First-principles data

Compound, Symmetry, Theory, Remark, Result
monoclinic Au2PdRhSr8, "P2/m, No. 10", DFT (r2SCAN), -, stiffness matrix element C46 -1.2 GPa
NiSnSe4, C2/m, r2SCAN+rVV10, -, ratio of absorption cross-section to particle volume for a small sphere suspended in water at wavelengths of 400 to 700 nm 19 μm²/μm³; ratio of absorption cross-section to particle volume for a small sphere suspended in water at wavelengths of 700 to 1350 nm 4.0 μm²/μm³
orthorhombic SnPtMgCa, "Cmc2_1, No. 36", DFT (r2SCAN), -, E_form -0.86 eV/atom
LaAg2Zn4, I4/mmm, DFT (r2SCAN), -, volume per atom 18.1 Å^3/atom
orthorhombic bismuth metasilicate, "Cmc2_1, No. 36", DFT (r2SCAN), -, average QTAIM atomic volume of Bi 18.4 Å³; average QTAIM atomic volume of Si 2.9 Å³; average QTAIM atomic volume of O 14.4 Å³
monoclinic Pu2ZnF8, "C2/m, No. 12", r2SCAN+U, -, magnetization M 0.00 μB per atom
ZnCr2O7, P21, DFT (r2SCAN), -, me* at 12° from the (100) plane normal 6.7 m_e; electron mass parallel to the b-axis 7.8 m_e; me* (12° from [001]) 26 m_e
tetragonal Al4Ba9, "I4/m, No. 87", DFT (r2SCAN), -, E_form -0.11 eV/atom
orthorhombic Ga9Co3Er2, "Cmcm, No. 63", DFT (r2SCAN), 4f levels left out, calculated Eg 0.00 eV
trigonal W3Se2S4, "P3m1, No. 156", r2SCAN+rVV10, -, ab-plane effective electron mass 0.30 m_e
rhombohedral Pb3TeO6, "R-3, No. 148", hybrid DFT (HSE06), -, calculated min. direct gap 3.35 eV; calculated band gap including spin-orbit coupling 3.01 eV; calculated Eg^dir (with SOC) 3.18 eV
YFe4Si, Cmmm, DFT (r2SCAN), -, stiffness matrix element C44 70.3 GPa; stiffness matrix element C55 89.0 GPa; stiffness matrix element C66 79.5 GPa
trigonal Pt2LaSrAs2, "P-3m1, No. 164", DFT (r2SCAN), -, interband contribution to ε2 at 0.5 eV 8.7; interband contribution to ε2 at 0.75 eV 9.0; interband contribution to ε2 at 1 eV 28; interband contribution to ε2 at 1.25 eV 29; interband contribution to ε2 at 1.5 eV 14; interband contribution to ε2 at 2 eV 8.2
triclinic Zr2ON2, "P1, No. 1", hybrid DFT (HSE06), -, calculated Eg 2.95 eV
triclinic Re2Sb4O13, "P-1, No. 2", r2SCAN+rVV10, -, E_form -1.59 eV/atom
CsNiScF6, Imma, r2SCAN+U, -, electron band mass 29.00 m_e
BaZnGe3, I4mm, DFT (r2SCAN), -, E_form -0.35 eV/atom
orthorhombic Co3TaTi2, "Imma, No. 74", DFT (r2SCAN), -, average QTAIM atomic volume of Ti 9.9 Å³; average QTAIM atomic volume of Ta 15.1 Å³; average QTAIM atomic volume of Co 15.8 Å³
monoclinic In5ZnTe8, "C2, No. 5", r2SCAN+rVV10, -, modulus of elasticity in shear 8.1 GPa; modulus of elasticity in tension 21.6 GPa; Poisson's coefficient ν 0.34; ρ 5.64 g/cm³; K 21.8 GPa; universal anisotropic index 0.77
Na2Cu2ThS4, C2/m, r2SCAN shifted to the HSE06 gap, -, refractive index in the long-wavelength limit 2.40; electronic part of the relative permittivity (εel) 5.78; optical constant n at 589 nm 2.59; optical birefringence (λ → ∞) 0.218; Δn at 589 nm 0.303; threshold energy for direct absorption of 1 per micrometer 2.43 eV
orthorhombic PuBrCl3, "Cmcm, No. 63", r2SCAN+rVV10 shifted to the HSE06 gap, -, "n (E ∥ a, λ = 589 nm) 1.97; refractive index nb at 589 nm 2.67; RI at 589 nm (along c) 2.13"
BaAg2GeSe2S2, C2, r2SCAN+rVV10, -, stiffness matrix element C44 19.2 GPa; stiffness matrix element C55 16.1 GPa; stiffness matrix element C66 13.1 GPa; stiffness matrix element C15 -13.0 GPa; stiffness matrix element C25 -4.0 GPa; stiffness matrix element C35 -10.8 GPa
tetragonal Ga2Ru2Sc, "P4/mbm, No. 127", DFT (r2SCAN), -, "gallium 4p occupation number per atom 2.2; gallium 4p band centre (filled states only, Fermi level at zero) -3.81 eV"
orthorhombic AlCuNa2P2, "Ibam, No. 72", DFT (r2SCAN), -, electric field gradient Vzz at Na 0.44 ×10²¹ V/m²; asymmetry parameter of the electric field gradient at Na 0.61; unsigned quadrupole coupling constant (QCC) of Na 1.10 MHz; highest-frequency Na NQR line 0.582 MHz; electric field gradient Vzz at Cu -0.53 ×10²¹ V/m²; asymmetry parameter of the electric field gradient at Cu 0.72
monoclinic C5H8O3S2, "P2_1/c, No. 14", r2SCAN+rVV10, -, effective mass of holes at an angle of 25° to [101] 1.4 m_e; effective mass of holes at an angle of 22° to [10−1] 21 m_e
Cu3ZnCo4O12, Im-3, r2SCAN+U, "One compound that might be among its lowest competing phases, Cu5Co19O32 (structure by analogy, space group R3m, with 56 atoms in its primitive cell), went uncalculated, so the energy above the hull may be too low", E above hull 134 meV/atom
trigonal Mn2AgK3Cl8, "P-3m1, No. 164", r2SCAN+U+rVV10, -, ab-plane effective electron mass 0.55 m_e; electron effective mass along the c axis 0.56 m_e
monoclinic C14H10O6U, "C2/m, No. 12", r2SCAN+rVV10, -, Pugh ratio (K/G) 2.26; longitudinal wave speed cL 3.17 km/s; transverse elastic wave velocity vt 1.67 km/s; average sound velocity 1.87 km/s; θD 254 K; minimum lattice thermal conductivity 0.75 W/mK
monoclinic Y6As3P2Te, "C2/m, No. 12", DFT (r2SCAN), -, hyperbolic window width 0.00 eV; ⟨ε2^inter⟩ (800–2500 nm) 0.67
AgAu7Ga2, I4/mmm, hybrid DFT (HSE06), -, calculated Eg 0.00 eV
tetragonal MoCuTeO6, "P-42_1m, No. 113", hybrid DFT (HSE06), -, calculated Eg 2.82 eV
Ti3N, R-3c, DFT (r2SCAN), -, 450 nm reflectance 48 %; 550 nm reflectance 54 %; 633 nm reflectance 53 %; 650 nm reflectance 54 %